4H-SiC, substitutional Mg on the Si site next to substitutional Sc on the Si site, lowest-energy configuration for each charge state by HSE06 (remark: the spin is unsure; not checked against measurements) => shift of the defect formation energy on -1.5% hydrostatic volume change, q = -1, Fermi level pinned at the valence band maximum 365 meV, shift of the defect formation energy on +1.5% hydrostatic volume change, q = -1, Fermi level pinned at the valence band maximum -362 meV, formation enthalpy change of the defect in charge state -1 with -2% equibiaxial strain in the (001) plane, Fermi energy at the valence-band edge 907 meV, formation enthalpy change of the defect in charge state -1 with +2% equibiaxial strain in the (001) plane, Fermi energy at the valence-band edge -1157 meV, strain-induced shift in formation energy for the lowest-energy defect orientation, uniaxial stress along [100], -1% strain, q = -1, EF = E_VBM 88 meV, strain-induced shift in formation energy for the lowest-energy defect orientation, uniaxial stress along [100], +1% strain, q = -1, EF = E_VBM -278 meV
amorphous In-Ga-Zn oxide (In:Ga:Zn = 1:3:6), O atom (neighbours Ga at 1.82 Å (which has 4 O), Ga at 1.83 Å (3 O), Zn at 2.08 Å (4 O); 2.69 Å from the defect) at an O vacancy holding one H (charge +1; as H on metal; the missing O was bonded to 2 Ga and 1 Zn; nearest metals Ga at 1.8 Å, Ga at 1.8 Å, Zn at 2.6 Å, Zn at 3.2 Å and Ga at 3.4 Å) by LAK on r²SCAN geometries (remark: such values missed their lab check; a learned potential made the glass) => C_Q(¹⁷O) 5.47 MHz, quadrupolar asymmetry parameter ηQ 0.57
reaction (CH3)2NNH2* → N(CH3)2* + NH2* on Rh(111) precovered with 2.5 Me-amd per nm², 1.57 nm² cell, Me-amd: N,N'-dimethylacetamidinate by harmonic transition-state theory on rev-vdW-DF2 (remark: this method missed its lab check on clean surfaces' barriers; may be too fast, as any rise to the separated fragments isn't counted) => log10 k_fwd (s⁻¹) at 200 °C 10.1, log10 k_fwd (s⁻¹) at 300 °C 10.7, log10 k_fwd (s⁻¹) at 400 °C 11.1
Ru [P6_3/mmc, hexagonal], ordered alloy with Hf substituting for 1 of 16 Ru atoms, neutral Ru15Hf supercell, space group P-6m2 by PBEsol => average cell edge a reduced to the host unit cell 2.710 angstrom, average lattice constant ⟨c⟩ in terms of the host cell 4.304 angstrom
gas-phase reaction Ta(CH3O)5 + HCOOH → Ta(CH3O)4(HCOO) + CH3OH by ωB97X-D3(BJ) => newly formed Ta–O bond distance in product 1 2.25 angstrom, BO_Mayer(Ta–O) of the new bond in product 1 0.92, Hirshfeld charge q(Ta) in the first product 0.83 e, length of the newly formed H–O bond in the second product 0.96 angstrom, H–O Mayer bond order in the second product (new bond) 0.98
amorphous In-Ga-Zn oxide (In:Ga:Zn = 5:1:6), Zn atom (bonded to 4 O; 3.10 Å from the defect) at an O vacancy holding one H (charge -1; as H on metal; the missing O was bonded to 1 In and 2 Zn; nearest metals Zn at 1.9 Å, Zn at 2.0 Å, In at 2.4 Å, In at 2.7 Å and Zn at 2.8 Å) by LAK on r²SCAN geometries (remark: such values missed their lab check; a learned potential made the glass; metals trap two of the electrons, and in HSE06 such forms are almost never as stable as charge +1) => ⁶⁷Zn quadrupolar coupling constant C_Q 32.1 MHz
amorphous Al2O3 on amorphous InGaZn4O7, O atom (bonded to 3 Zn at 1.84 to 2.28 Å and 1 In at 2.20 Å; 2.6 Å from the defect's centre; 2.8 Å into the amorphous InGaZn4O7 from the interface) at an O vacancy (charge +2; 2.2 Å into the amorphous InGaZn4O7 from the interface) in a stack by HSE06 (remark: one small model of the interface) => ground-state intrinsic atomic orbital charge q_IAO of O -1.22 e
antiferrodistortive TiSrO3, substitutional Ru on the Ti site, charge 0, spin 1, about C1 symmetry, nucleus: Ru with 6 O at 1.90 to 2.01 Å, part of the defect and with the most spin by r²SCAN on HSE06 geometries (remark: not checked against measurements; some of the distortion may be the host's own) => ¹⁰¹Ru NQCC (eQV_zz/h) 92.7 MHz
Al2MgO4 spinel [Fd-3m, cubic], interstitial Ru by DD-RSH-CAM (remark: the guest may have taken a host atom's site) => nearest-neighbour distance dNN of Ru (neighbour: O), charge +4 1.93 angstrom
amorphous Ga-Zn-O with Ga:Zn = 1:1, Ga atom (bonded to 4 O at 1.84 to 1.89 Å), defect-free, melt-quenched sample 5 by LAK on r²SCAN geometries (remark: such values missed their lab check; a learned potential made the glass) => C_Q (e²qQ/h) of ⁷¹Ga 35.3 MHz
NiSi(010) (clean surface, Pnma indexing, b = shortest axis), N atom (bonded to C and W, and to Si of the surface) of intact adsorbed W(NtBu)2(NMe2)2, surface concentration Γ = 0.44 nm⁻² by r²SCAN on r²SCAN+rVV10 geometries (remark: the thin slab distorts; the surface is metastable, as it has a lower form; partly dissociated, with a bond stretched by over 18%) => atoms-in-molecules (AIM) charge on N in the ground state -1.53 e, Bader charge of N with the core hole (hole charge included) -1.37 e, Bader electron gain ΔN of the adsorbate in response to core ionization (overestimates the transferred charge) 0.79
Si [Fd-3m, cubic], Ca_i at the undissociated 60° dislocation core, Burgers vector 1/2⟨110⟩, line along ⟨110⟩, glide plane (111), core structure: glide set, with a 5/7 ring and its core atoms paired along the line, one defect per 15.4 Å of line by r2SCAN (remark: not checked against measurements) => (+2/+1) transition level above the bulk valence band maximum for the defect in bulk material 0.57 eV
W substituting for Cu at the (112)[1-10] symmetric tilt grain boundary in θ-CuAl2, most stable site, one solute atom per 0.83 nm² by r2SCAN => smallest W-Al spacing around the W solute 2.55 angstrom, smallest W-Cu spacing around the W solute 2.64 angstrom, atoms-in-molecules (AIM) charge of the W solute atom -3.07 e, V_Voronoi of the W solute 14.6 Å³
clean monoclinic ZrO2(001) surface, etch step *ZrBr2 + HBr(g) → *ZrBr2-Br + H (on 1 O), where Br is shared with Zr (HBr splitting its H-Br bond; once the site has reacted with 2 HBr), computational cell spanning 1.07 nm² in the surface plane by rev-vdW-DF2//r²SCAN+rVV10 (remark: not checked against measurements; other bonds change too; the product isn't quite the equation's; the surface is metastable, as it has a lower form) => ΔE_rxn from isolated reactants to product 0.70 eV
ZrSiO4 [I4_1/amd, tetragonal], interstitial H, charge 0, spin 1/2, about C1 symmetry, nucleus: O with 1 H at 0.99 Å, 1 Si at 1.69 Å and 2 Zr at 2.32 to 2.46 Å, 2.32 Å from the atom with the most spin by r²SCAN on HSE06 geometries (remark: this charge is never the stable one) => CQ(¹⁷O) -5.91 MHz, integrated spin magnetization in the atom's Voronoi volume 0.025 electrons
clean AlN(10-10) surface, surface Al atom (bonded to 3 N, and to Cl of the adsorbate; level with the adsorbate-free surface's top heavy atom; one of 2 alike) beside the adsorbed product of the step Si2Cl6 → SiCl3* + SiCl3* (SiCl3 = trichlorosilyl), surface concentration Γ = 1.08 nm⁻² by r²SCAN on r²SCAN+rVV10 geometries (remark: the product may have lower forms) => atoms-in-molecules (AIM) charge on Al in the ground state 2.39 e, Bader charge of Al with the core hole (hole charge included) 2.64 e, range (max − min) of Al 2p3/2 shifts over like atoms in the initial-state approximation 0.28 eV